First-principles data

Q: What does rev-vdW-DF2 give for star-C4 adsorbed on Si-terminated MnP-type RhSi(011) (axes b < a < c) (star-C4: three bare carbon atoms around a fourth)?
A: The minimum adsorbate–surface C–Si distance is 1.84 Å, the minimum adsorbate–surface C–Rh distance is 1.99 Å and the largest C-C bond length inside the adsorbate is 1.46 Å.